formula  case  functional  remark  result
OH-terminated amorphous SiO2 (4.1 OH nm⁻²)  C atom (in C7H20NSi, which has no bond to the surface; bonded to 2 H, N and C; one of 2 alike) of reacted SiMe3(NEt2) (turned into C7H20NSi (with H from the slab, with no bond to the surface)), surface coverage 0.69 nm⁻²  HSE06 ΔSCF on r²SCAN+rVV10 geometries  its lab check passed, but had no case like this; one small patch, and a learned potential made the glass; the surface is metastable, as it has a lower form; other products may be lower  binding energy Eb of the carbon 1s level with respect to the vacuum level of the surface without adsorbates (calibrated to one measured line) 292.15 eV
Ru(0001) surface with a 1/4 ML p(2×2) oxygen adlayer in hcp hollow sites  C atom (bonded to 3 H and C) of intact adsorbed EtOH, surface coverage 0.99 nm⁻²  r²SCAN ΔSCF on r²SCAN+rVV10 geometries  the hole is probably overscreened in this small cell  BE(C 1s) relative to the Fermi edge with single-line experimental calibration 285.04 eV